Simulation summary

We ran B3LYP-D4/C-PCM with 12 explicit outer waters on [Hf(C$_{10}$H$_{14}$N$_2$O$_8$)(H$_2$O)$_2$]²⁺(aq) (square antiprismatic, singlet, ligand bound by 2 amine N and 4 carboxyl O, protonated at carboxyl O ×2; ligand, in any protonation state: ethylenediaminetetraacetate) and found that its average Hf–O(carboxyl) bond length is 2.149 Å, its average Hf–N(amine) bond length is 2.489 Å, its average hafnium–water bond length is 2.230 Å, its number of solute–H···OH₂ hydrogen bonds to the outer waters is 6 and its no. of H-bonds accepted from outer H₂O is 4.
We ran B3LYP-D4/C-PCM with 12 explicit outer waters on the aqueous [Hf(C$_3$H$_2$O$_4$)$_2$(OH)(H$_2$O)$_2$]⁻ ion (pentagonal bipyramidal, singlet, ligand bound by 4 carboxyl O; ligand, in any protonation state: malonate) and found that its average Hf–O(carboxyl) bond length is 2.150 Å, its average Hf–OH bond length is 2.028 Å, its average hafnium–water bond length is 2.264 Å, its number of solute–H···OH₂ hydrogen bonds to the outer waters is 4 and its no. of H-bonds accepted from outer H₂O is 9.